Simulation summary

MACE-MPA-0 (machine-learned potential) gives rhombohedral TiBiFe₂O₆ (space group R3) (remark: not the ground state) a cell volume per atom of 12.2 Å³/atom.
DFT (PBEsol) gives monoclinic TaVO₅ (space group P2₁/m) (under 3 GPa) (remark: doubtful) an electron band mass of 5.08 m₀.
PET-MAD-S 1.6 (machine-learned potential) predicts that tetragonal KAsTe₂ (space group P4/mbm) has a lowest q = 0 optical phonon frequency ν_opt (minus sign if imaginary) of -128.8 cm^-1.
DFT (PBEsol) predicts that orthorhombic CoW (space group Pmma) has a ρ_calc of 15.87 g/cm³, a mean nearest-neighbour (NN) spacing of 2.569 Å, a unit-cell parameter a of 4.246 Å, a b-axis length of 2.639 Å, a unit cell dimension c of 4.534 Å and an average of the 8 shortest interatomic distances from the W site of 2.591 Å.